Calculated properties

[r²SCAN+rVV10] Se vacancy with added 2 F near the interface of amorphous HfO2 on monolayer WSe2, defect depth 1.6 Å from interface 1, host monolayer WSe2 (remark: one site in one model; shallow levels aren't counted): stable charge with the Fermi level at the VBM of monolayer WSe2 = 0.00 e, stable charge with the Fermi level at the CBM of monolayer WSe2 = -2 e